Relaxed structures from a DFT study of an O vacancy near the interface of amorphous La2O3 on amorphous SiO2

They can include metastable forms and reference structures, such as a clean host or a free molecule. Learned potentials proposed many of the starting structures, and made any amorphous part.

A periodic cell (La72O247Si70, charge +1, net moment 1 μB), relaxed in HSE06:
389
Lattice="11 11 0 -11 11 0 0 0 26.0342" pbc="T T T"
O 1.269 16.526 0.032
La 5.13 10.419 0.082
La -6.143 10.499 0.119
Si 1.241 14.952 0.212
O 4.754 5.794 0.264
O -5.39 8.142 0.286
O 5.886 8.127 0.306
O 0.916 19.242 0.281
O 0.995 8.165 0.384
La -9.63 11.882 0.402
La 1.411 11.874 0.483
O -3.587 10.909 0.575
O 2.799 3.385 0.713
O 7.512 10.747 0.653
La -2.101 3.004 0.796
O 0.233 3.333 0.825
La -0.674 6.443 0.835
O -1.005 11.445 0.842
O 10.036 11.466 0.83
La -2.356 14.089 0.759
O 2.636 14.402 0.906
La -0.77 17.585 0.901
O 3.256 10.695 1.048
O -8.07 10.39 1.115
O 0.039 14.365 1.129
O -4.865 14.226 1.449
La 2.735 18.127 1.363
La 2.802 6.937 1.454
O 5.56 14.446 1.744
O -2.337 16.106 2.12
O -2.168 4.846 2.252
O -1.699 7.966 2.393
La -3.776 9.1 2.423
O -5.714 10.725 2.417
O 0.911 6.059 2.518
O 5.57 10.591 2.502
La 7.323 8.975 2.634
O 0.697 17.149 2.647
O -1.361 19.479 2.624
La -4.494 5.573 2.652
O 8.533 13.041 2.824
La -4.715 16.272 2.779
O 1.362 11.647 2.949
O -9.691 12.18 2.85
O -2.309 13.16 2.891
O 4.193 17.038 2.899
La 2.184 3.773 3.118
O 3.828 5.492 3.239
O 3.045 8.306 3.265
La -0.876 11.095 3.297
La 10.1 11.096 3.288
La 6.284 12.731 3.345
La 3.191 15 3.274
La 3.345 10.535 3.396
La -4.471 12.568 3.442
O 2.559 19.314 3.368
La -7.978 10.575 3.491
La -0.819 15.026 3.83
O -4.576 7.632 4.005
O 6.338 7.434 4.055
O -3.092 10.476 4.107
La -0.225 7.274 4.24
La 0.297 18.673 4.242
O 3.994 13.152 4.355
O -4.611 14.878 4.407
O 6.731 15.245 4.372
La -1.844 3.83 4.466
O 8.124 10.113 4.582
O 1.366 14.784 4.644
O -7.745 13.493 4.769
O 0.76 21.162 4.839
O 0.659 3.982 4.924
O -0.933 1.66 5.008
La 3.932 7.126 5.046
La -6.861 7.389 5.013
O -0.435 9.41 5.047
O -0.554 12.716 4.963
La 1.671 12.649 5.518
O 6.746 12.808 5.549
O -0.799 16.669 5.501
O -1.79 6.094 5.604
O 3.78 16.105 5.586
La 1.223 1.677 5.657
O -4.609 12.412 5.749
O -7.405 9.969 5.824
O 2.853 10.502 5.847
O 1.579 7.248 5.901
La -3.279 8.361 6.031
La 7.375 8.447 6.171
La -5.875 14.361 6.233
La 5.405 14.569 6.231
O 1.836 18.432 6.189
La -2.36 11.973 6.305
La 8.516 11.828 6.513
La 1.592 16.137 6.711
La 1.502 5.086 6.828
O 3.77 5.404 6.812
O -5.383 7.949 6.919
O 5.18 8.169 6.873
La 1.146 9.412 6.911
La -9.413 9.581 7.002
O -2.176 3.1 7.481
O -3.392 10.276 7.533
O 1.735 13.73 7.549
La -5.855 10.404 7.605
O -2.125 13.913 7.601
O 1.528 2.749 7.675
O 7.272 10.205 7.654
O 10.633 10.929 7.663
La -2.067 16.408 7.695
O -0.386 11.17 7.802
O -2.227 18.735 7.847
La 4.706 10.314 7.904
O -4.543 15.786 7.946
La -2.256 5.585 7.961
O -4.659 4.798 8.147
O -2.142 7.85 8.06
O 5.09 12.883 8.209
O -5.887 12.885 8.282
O 0.027 16.073 8.517
O 0.022 5.239 8.598
O 2.589 9.746 8.649
O -8.072 10.66 8.614
La 5 6.554 8.76
O 2.995 16.266 8.791
La -6.072 6.65 9.039
La -0.259 13.484 8.981
La -0.425 2.774 9.144
La 9.404 9.635 9.156
La -1.691 9.82 9.215
La -3.883 13.839 9.219
La 7.08 13.763 9.211
La 3.258 13.827 9.325
La -7.912 13.044 9.356
O -5.916 8.992 9.728
O 4.969 9.025 9.864
O 8.907 12.26 9.946
O -2.33 4.363 10.139
O -1.971 12.265 10.066
O -2.469 15.517 10.096
O 3.199 6.234 10.198
La 1.217 16.821 10.405
O 0.26 19.65 10.438
O 1.211 3.418 10.62
La 0.994 5.946 10.603
O 1.222 14.494 10.619
O 0.292 8.463 10.744
La -8.235 9.611 10.828
O 2.622 12.042 10.796
La 2.644 9.676 10.928
O 6.139 6.529 10.976
O -4.83 6.506 11.084
O 3.179 18.102 11.094
O -8.486 11.863 11.168
O -6.841 14.417 11.277
O 8.503 9.733 11.357
O -2.507 9.746 11.451
O -4.477 13.065 11.463
O 6.535 13.349 11.516
O 4.166 14.726 11.46
La -4.636 8.77 11.662
La 6.332 8.799 11.667
La -2.992 5.245 12.121
La -2.962 16.322 12.066
La -2.404 12.116 12.242
La 8.565 12.078 12.17
Si -5.62 13.906 12.225
La 4.303 5.867 12.336
O -6.249 10.315 12.425
Si 5.378 14.1 12.358
O -0.572 6.052 12.536
O 4.853 10.455 12.513
La 2.018 13.43 12.497
O -0.315 17.201 12.545
La 1.988 2.504 12.589
La -0.701 19.692 12.619
La -0.735 8.701 12.777
La 4.225 17.002 12.786
O 2.82 7.633 12.897
O -5.017 15.242 12.896
O -0.035 1.444 13.005
O 1.731 4.902 13.017
O -9.455 9.582 13.049
O 1.39 10.024 13.091
O -0.008 12.584 13.119
O -2.245 14.349 13.22
O 5.966 15.371 13.151
O 1.884 15.903 13.167
O -2.243 3.271 13.29
O -6.387 12.919 13.307
O 4.589 13.023 13.321
O -2.835 7.506 13.352
O -2.744 18.587 13.369
Si 0.412 5.519 13.723
O 5.751 7.513 13.72
Si -6.295 11.322 13.661
Si 4.729 11.441 13.751
Si 0.53 16.549 13.776
O -5.325 7.6 13.862
O 9.494 10.639 13.957
O -1.447 10.706 14.042
Si -0.426 0.736 14.421
Si 2.411 7.466 14.437
O 0.867 6.877 14.544
Si 7.122 7.7 14.539
Si -8.967 10.122 14.474
O -7.689 11.127 14.47
O -4.92 11.183 14.55
O 3.322 11.238 14.542
Si -0.416 11.849 14.517
Si -3.883 7.647 14.586
Si 1.98 10.309 14.553
O -0.355 4.477 14.705
O 6.057 11.389 14.703
Si -1.661 14.506 14.707
O -0.387 15.535 14.659
Si -1.609 3.416 14.756
O 0.95 17.776 14.824
O 3.425 6.321 15.087
O -10.149 11.03 15.161
O -1.062 1.978 15.304
O -8.504 8.832 15.348
O 2.367 8.876 15.261
O 7.209 9.134 15.326
O 0.86 11.221 15.337
O -1.172 13.077 15.33
O -3.634 9.051 15.377
O 3.495 17.287 15.39
O -2.871 15.099 15.633
O -3.588 6.496 15.699
O -3.588 17.61 15.707
Si 2.198 18.299 15.701
O -2.763 4 15.757
Si -4.298 10.43 15.854
Si 6.681 10.52 15.93
O -5.486 15.885 16.112
O 5.615 15.717 16.202
Si -3.876 16.161 16.33
Si -3.787 5.069 16.407
Si 4.07 5.574 16.39
O -3.222 11.351 16.643
Si 4.212 16.391 16.601
O 7.849 11.358 16.693
O 2.993 4.454 16.883
O -5.534 10.139 16.852
O 5.491 10.301 17.004
O 3.1 15.287 16.989
O 2.048 18.283 17.315
O 4.263 6.69 17.541
O 0.959 13.881 17.724
O 0.893 3.017 17.756
O 4.452 17.429 17.819
O -3.521 16.127 17.926
O -3.467 5.117 18.012
Si -2.739 12.12 17.976
Si 8.289 12.142 18.034
O -1.113 1.384 18.137
Si 2.337 3.644 18.119
O -1.133 12.319 18.073
O -3.469 13.555 18.142
O 7.527 13.56 18.223
Si 2.352 14.531 18.203
Si 3.191 7.62 18.351
Si -5.841 9.873 18.404
Si 3.293 18.44 18.358
O -7.133 8.924 18.489
Si 5.159 9.962 18.537
O -7.634 13.455 18.503
O 3.838 9.068 18.596
O 3.369 13.387 18.698
Si -0.292 13.552 18.7
Si -0.284 2.61 18.797
O -1.281 14.838 18.786
Si -2.903 14.923 18.811
O -1.327 3.834 19.037
Si -2.948 3.908 18.961
O -4.535 9.163 19.096
O -6.196 11.28 19.122
O 6.45 9.189 19.189
O -3.147 11.316 19.305
O 1.997 4.61 19.381
O 4.821 11.304 19.385
O 7.879 11.332 19.356
O 1.93 15.543 19.406
Si -7.251 12.375 19.642
O 2.995 6.976 19.821
O 2.812 17.97 19.799
Si 3.715 12.355 19.885
Si -3.415 9.913 20.007
Si 7.59 9.939 20.065
O -8.575 11.595 20.149
O 0.369 2.215 20.236
O 0.281 13.207 20.185
O -1.969 9.205 20.264
O 9.021 9.201 20.273
O 2.372 11.608 20.389
O -3.341 15.057 20.363
O -3.52 4.01 20.483
Si 2.562 5.6 20.52
Si 2.497 16.568 20.512
O -6.593 13.223 20.863
Si -9.873 12.016 21.025
O 3.87 15.903 21.041
O 3.864 4.862 21.12
Si 1.002 12.093 21.12
O 4.314 13.236 21.111
O 0.066 21.812 21.109
O 0.383 8.295 21.239
O -0.033 10.868 21.212
O 0.341 19.227 21.175
Si -0.755 9.44 21.341
Si -0.728 20.427 21.3
O -4.159 10.179 21.409
O 6.879 10.252 21.481
O 1.516 6.003 21.704
O 1.504 16.966 21.736
Si -6.561 14.533 21.798
Si 4.285 14.628 21.92
Si -3.498 14.823 21.941
Si -3.679 3.851 22.079
O -8.125 8.145 22.215
Si 1.357 18.522 22.222
Si 1.376 7.532 22.274
O 2.921 8.085 22.314
O -5.077 14.842 22.309
O -2.921 13.38 22.442
O -9.288 12.479 22.467
O 5.753 14.886 22.528
O 1.434 12.707 22.561
O 7.898 13.438 22.655
O -1.455 9.386 22.784
O -2.814 16.014 22.78
O -1.398 20.44 22.761
O -2.988 5.081 22.852
Si -4.687 10.141 22.897
Si 6.341 10.101 22.955
O -6.245 9.757 23.083
O 4.814 9.636 23.179
O -7.409 14.252 23.156
O 3.259 14.551 23.174
Si -7.124 8.434 23.43
Si 3.907 8.335 23.547
O -4.577 11.602 23.578
O 6.364 11.525 23.737
Si -8.477 13.129 23.709
O 0.838 18.809 23.721
O -6.086 7.26 23.801
O 0.858 7.799 23.783
O 7.234 9.036 23.77
O -3.843 9.071 23.764
Si -3.382 12.69 23.845
Si 2.267 13.378 23.786
Si -2.182 19.719 23.942
O 4.895 7.134 23.974
Si -2.269 8.738 23.984
Si 7.502 12.673 24.035
O -1.97 18.141 24.018
O -2.053 7.157 24.116
Si -2.634 16.669 24.245
Si -2.776 5.716 24.322
O 1.409 2.956 24.582
O -2.157 11.91 24.576
O 8.8 11.894 24.642
O -10.036 10.385 24.703
O 3.255 12.546 24.745
O -7.965 8.721 24.8
O 1.014 10.333 24.841
O -7.607 12.285 24.78
O 1.182 14.078 24.803
O 3.078 8.667 24.907
O -3.951 13.783 24.854
Si 1.334 19.87 24.904
Si 1.381 8.813 25.003
O -4.08 16.925 24.979
O -4.192 5.999 25.099
O 6.917 13.635 25.167
O -1.862 4.89 25.315
Si -5.556 6.882 25.31
O -1.718 15.909 25.285
Si 5.637 6.83 25.414
O 9.273 9.326 25.368
O -1.825 9.369 25.396
La -6.049 14.531 25.633
La 4.719 14.536 25.697
O 1.44 5.482 25.788
Si 1.447 3.913 25.949
Si 8.91 10.828 25.913
Si -2.143 10.899 25.892
O 4.417 16.835 25.969

A periodic cell (La72O247Si70), relaxed in HSE06:
389
Lattice="11 11 0 -11 11 0 0 0 26.0342" pbc="T T T"
Si 1.331 3.906 0.058
La -6.091 10.432 0.099
La 4.89 10.418 0.098
Si 1.349 14.854 0.074
O -5.33 8.099 0.263
O 5.659 8.095 0.253
O 0.967 8.173 0.27
O 0.97 19.159 0.321
La -9.68 11.898 0.433
La 1.322 11.829 0.462
O -3.604 10.798 0.595
O 7.402 10.797 0.605
La -2.299 3.014 0.782
O 2.688 3.364 0.838
O -1.04 11.4 0.828
O 9.965 11.409 0.836
La -2.309 13.989 0.775
O 0.085 3.256 0.855
La -0.692 6.481 0.904
O 0.09 14.221 0.861
O 2.708 14.328 0.864
La -0.69 17.439 0.898
O 2.998 10.419 1.102
O -7.984 10.539 1.081
La 2.789 7.03 1.387
La 2.795 17.968 1.381
O -4.942 14.294 1.554
O 6.11 14.287 1.558
O -2.207 4.971 2.211
O -2.216 15.934 2.194
O -1.504 8.269 2.55
La -3.76 9 2.521
La 7.26 8.986 2.499
O -5.633 10.574 2.46
O 5.369 10.576 2.455
O -1.522 19.174 2.526
O 0.892 6.154 2.58
O 0.898 17.105 2.586
La -4.521 5.327 2.809
O -2.434 13.031 2.849
La -4.532 16.322 2.807
O 4.098 5.715 2.923
O 1.289 11.905 2.927
O -9.716 11.958 2.91
O 8.608 13.063 2.863
O 4.107 16.691 2.926
La 2.716 3.837 3.327
O -8.223 8.277 3.35
La -0.946 11.047 3.291
La 10.076 11.091 3.299
La 2.739 14.804 3.35
O 2.75 8.289 3.391
La 6.356 12.535 3.422
La -4.691 12.559 3.419
La -7.928 10.591 3.46
La 3.115 10.591 3.479
O -4.625 7.49 4.042
O 6.369 7.493 4.034
O 4.104 13.222 4.113
O -6.944 13.253 4.122
La -1.409 3.9 4.243
La 0.159 7.563 4.219
La -1.389 14.882 4.21
La 0.16 18.547 4.191
O -3.073 10.228 4.394
O 7.946 10.231 4.351
O -4.016 4.119 4.581
O -4.045 15.087 4.569
O 0.414 20.813 4.791
O 0.987 3.676 4.88
La -7.005 7.111 4.939
O 0.345 9.819 4.864
O 0.991 14.636 4.869
La 3.99 7.119 4.953
O -0.902 12.638 5.037
O -0.876 1.646 5.073
O 3.553 4.915 5.623
O 3.566 15.896 5.603
O -1 16.761 5.622
O -1.007 5.791 5.655
O -4.668 12.448 5.738
O 6.41 12.481 5.725
La 1.256 1.56 5.788
La 1.213 12.505 5.788
O 2.985 10.723 5.996
O -8 10.753 5.973
O 1.782 18.323 6.048
O 1.775 7.337 6.072
La -3.663 8.537 6.11
La 7.331 8.548 6.088
La -5.682 14.478 6.183
La 5.344 14.473 6.177
La -2.555 11.966 6.466
La 8.487 11.981 6.529
La 1.415 5.133 6.784
La 1.418 16.108 6.751
O -5.815 8.181 6.86
O 5.188 8.182 6.864
La 1.32 9.426 7.032
La 1.337 20.432 6.988
O -2.273 3.093 7.61
O 7.312 10.295 7.642
O 10.525 10.897 7.646
O -2.299 14.055 7.582
O -3.682 10.306 7.652
La 4.813 10.531 7.736
La -6.185 10.572 7.691
O -0.454 11.02 7.682
O 1.445 13.756 7.734
La -2.227 16.559 7.739
O 1.421 2.774 7.767
La -2.218 5.599 7.769
O -2.26 7.888 7.833
O -2.304 18.842 7.811
O -4.733 4.943 8.073
O -4.748 15.918 8.069
O -6.038 13.028 8.287
O 4.991 13.028 8.281
O -0.105 5.275 8.64
O -0.108 16.23 8.59
O 2.763 9.914 8.691
O -8.234 9.956 8.665
O 2.894 16.397 8.832
O 2.892 5.423 8.858
La -6.191 6.789 9.037
La 4.832 6.78 9.057
La 9.259 9.695 9.15
La -1.729 9.771 9.163
La -0.472 13.847 9.211
La -0.474 2.927 9.286
La -4.009 13.931 9.252
La 6.992 13.956 9.259
La 3.132 13.94 9.367
La -7.868 13.965 9.395
O -5.858 9.147 9.817
O 5.146 9.135 9.814
O -2.119 12.344 10.04
O 8.881 12.377 10.026
O -2.435 15.482 10.121
O -2.429 4.506 10.166
La 1.153 17.094 10.422
La 1.181 6.137 10.474
O 0.072 8.506 10.517
O -0.008 19.437 10.483
O 1.132 14.682 10.73
O 1.155 3.74 10.793
La 2.863 9.82 10.906
La -8.085 9.858 10.874
O 2.62 12.222 10.912
O -8.357 12.253 10.93
O -4.885 6.56 11.101
O 6.147 6.577 11.101
O 3.204 7.269 11.144
O 3.186 18.271 11.097
O -2.532 9.818 11.417
O 8.467 9.82 11.415
O -6.827 14.812 11.525
O 4.152 14.784 11.511
O -4.473 13.409 11.569
O 6.509 13.391 11.57
La -4.627 8.84 11.675
La 6.362 8.846 11.685
La -3.022 5.328 12.139
La -2.968 16.33 12.101
La -2.474 12.138 12.218
La 8.53 12.144 12.201
O -6.116 10.548 12.429
O 4.82 10.521 12.431
Si 5.359 14.149 12.406
Si -5.612 14.177 12.41
La 2.008 2.619 12.607
La 1.982 13.599 12.559
O -0.319 17.243 12.646
La -0.737 19.727 12.628
La -0.718 8.746 12.657
La 4.263 6.097 12.806
O -0.141 6.369 12.817
La 4.24 17.095 12.75
O 0.031 1.471 12.99
O -9.446 9.675 13.029
O 0.037 12.425 13.006
O 1.581 9.616 13.122
O -2.138 3.385 13.232
O -2.139 14.361 13.235
O -4.988 15.446 13.184
O 5.975 15.424 13.178
O 1.98 16.069 13.183
O 2.049 5.028 13.36
O -2.808 7.573 13.35
O -6.381 13.089 13.393
O 4.585 13.061 13.387
O -2.801 18.564 13.357
Si -6.253 11.483 13.711
Si 4.721 11.455 13.716
Si 0.602 16.615 13.82
O -5.306 7.679 13.864
O 5.7 7.714 13.869
Si 0.693 5.636 14.001
O -1.495 10.684 14.003
O 9.516 10.692 13.963
Si -0.393 0.782 14.404
O -7.674 11.195 14.441
Si -0.388 11.763 14.433
Si -8.953 10.18 14.466
O 3.337 11.159 14.508
Si -3.864 7.732 14.583
Si 7.144 7.729 14.585
Si 2.055 10.147 14.555
O -4.918 11.335 14.649
O 6.084 11.304 14.612
O -0.18 15.445 14.642
Si -1.519 3.493 14.709
O -0.215 4.473 14.705
Si -1.5 14.479 14.7
O 0.965 17.809 14.918
O 1.087 6.699 15.225
O -10.127 11.077 15.174
O 0.868 11.062 15.22
O -1.051 2.03 15.264
O -8.482 8.881 15.333
O -1.03 13.028 15.28
O 3.677 6.341 15.449
O -3.659 9.139 15.381
O 7.379 9.133 15.38
O 3.541 17.345 15.414
O 2.496 8.882 15.49
O -2.696 4.099 15.674
O -3.565 6.583 15.694
O -2.634 15.12 15.684
O -3.594 17.574 15.7
Si 2.244 18.352 15.737
Si -4.284 10.518 15.907
Si 6.714 10.501 15.882
Si 2.395 7.336 15.956
O -5.27 15.674 16.23
O 5.674 15.758 16.186
Si -3.729 5.133 16.364
Si -3.69 16.124 16.377
Si 4.32 5.341 16.611
O 7.811 11.415 16.643
Si 4.26 16.41 16.591
O -3.16 11.405 16.667
O 3.15 4.254 16.914
O -5.498 10.245 16.939
O 5.497 10.2 16.902
O 3.151 15.287 16.957
O 2.11 18.333 17.352
O 0.983 2.835 17.664
O 1.005 13.865 17.73
O 4.5 17.408 17.841
O 4.498 6.299 17.906
O -3.361 5.158 17.956
Si 8.291 12.145 17.994
Si -2.685 12.157 18.012
O -3.313 16.175 17.965
O -1.102 1.311 18.084
Si 2.404 3.453 18.108
O -1.077 12.325 18.129
Si 3.297 7.39 18.184
O -3.382 13.609 18.165
O 7.591 13.593 18.174
Si 2.412 14.519 18.173
Si 5.193 9.828 18.436
Si 3.355 18.421 18.402
O 3.931 8.839 18.477
O -7.066 8.901 18.527
Si -5.792 9.873 18.474
O -7.592 13.263 18.513
O 3.43 13.356 18.628
Si -0.224 2.52 18.704
Si -0.207 13.538 18.76
O -1.193 3.816 18.853
Si -2.812 3.936 18.867
O -1.185 14.823 18.919
Si -2.802 14.946 18.887
O -4.47 9.147 19.108
O 6.52 9.125 19.088
O 4.818 11.178 19.248
O -6.148 11.21 19.314
O 7.849 11.324 19.296
O -3.147 11.353 19.32
O 1.997 4.408 19.359
O 1.988 15.529 19.374
O 2.58 6.912 19.542
Si -7.231 12.308 19.761
Si 3.78 12.279 19.779
O 2.894 17.919 19.837
Si -3.383 9.94 20.018
Si 7.615 9.912 19.996
O 0.376 2.144 20.166
O -1.937 9.239 20.233
O 9.064 9.218 20.226
O 0.409 13.175 20.222
O -8.55 11.543 20.294
O 2.441 11.521 20.271
O -3.285 4.055 20.406
Si 2.465 5.548 20.403
O -3.326 15.059 20.408
Si 2.518 16.519 20.535
O -6.635 13.287 20.906
O 3.854 4.963 21
O 4.425 13.14 20.993
Si -9.892 12.015 21.078
Si 1.129 12.01 21.096
O 3.832 15.788 21.108
O 0.348 8.241 21.164
O 0.052 10.827 21.193
O 0.337 19.209 21.201
O 0.061 21.802 21.184
Si -0.729 9.43 21.319
Si -0.734 20.412 21.32
O -4.125 10.203 21.418
O 6.881 10.183 21.398
O 1.468 5.945 21.628
O 1.49 16.935 21.725
Si -6.634 14.646 21.781
Si 4.425 14.503 21.86
Si -3.506 3.819 21.982
Si -3.563 14.835 21.983
Si 1.359 7.485 22.181
O 2.902 8.049 22.156
Si 1.345 18.486 22.245
O 2.865 19.094 22.231
O -5.148 14.927 22.303
O 5.911 14.864 22.313
O 1.68 12.537 22.525
O -9.389 12.588 22.506
O -3.043 13.376 22.498
O 8.034 13.371 22.504
O -2.835 5.008 22.823
O -1.44 9.403 22.755
O -2.866 16.008 22.828
O -1.451 20.393 22.754
Si -4.687 10.095 22.892
Si 6.315 10.107 22.872
O -6.238 9.683 23.048
O 4.763 9.689 22.998
O -7.547 14.423 23.101
O 3.572 14.277 23.22
Si -7.128 8.38 23.44
Si 3.887 8.374 23.383
O -4.629 11.533 23.626
O 6.379 11.557 23.584
O 0.866 7.772 23.688
O -3.827 9.011 23.721
O 7.166 9.043 23.735
Si -8.549 13.268 23.723
O 0.84 18.772 23.749
O -6.108 7.196 23.816
O 4.917 7.207 23.785
Si 2.496 13.159 23.786
Si -2.245 8.704 23.937
Si -3.474 12.662 23.901
Si 7.551 12.661 23.893
Si -2.257 19.71 23.946
O -1.989 7.133 24.022
O -2.032 18.133 24.039
Si -2.689 5.687 24.282
Si -2.719 16.679 24.29
O -2.224 11.885 24.602
O 8.784 11.872 24.605
O 1.357 3.043 24.652
O 3.054 8.707 24.744
O 0.957 10.335 24.727
O -7.622 12.428 24.74
O 1.398 13.964 24.682
O -7.949 8.704 24.811
O -10.043 10.334 24.768
O 3.381 12.295 24.823
Si 1.355 8.822 24.893
O -4.055 13.717 24.938
O 6.966 13.718 24.93
Si 1.347 19.823 24.949
O -4.131 5.989 24.989
O -4.163 16.957 25.008
O -1.805 4.914 25.338
Si -5.489 6.833 25.296
Si 5.488 6.834 25.283
O -1.821 15.899 25.329
O -1.829 9.322 25.364
O 9.176 9.321 25.371
La -6.171 14.507 25.726
La 4.856 14.483 25.756
Si -2.178 10.832 25.89
Si 8.829 10.833 25.899
O 1.348 16.429 25.945
O 1.328 5.481 25.953
O 4.485 5.785 25.977
O 4.543 16.76 26.008
